crystal; space group; functional; result
OsSi4As4; P1; HSE06; theoretical direct band gap 2.29 eV
hexagonal PdAs; P6_3/mmc; r2SCAN+rVV10; "theoretical density 8.74 g cm⁻³; energy above the convex hull of competing phases 74 meV atom⁻¹; E_coh 4.05 eV atom⁻¹; DOS at the Fermi level 0.42 per eV per atom"
TaVC2; R-3m; r²SCAN; "G 219 GPa; modulus of elasticity 527 GPa"
cubic LaLiCs2H6; Fm-3m; r²SCAN; magnetic moment per atom 0.00 μB per atom